Calculations on the neutral Sb vacancy (V_Sb) (5-fold site) in Sr2CaPd4Sb3 [P-4m2] (30-atom supercell, referenced to the pure elements) with r2SCAN+SOC (remark: doubtful: it includes the strain energy of another functional's geometry) yield a ΔEf of 2.6 eV.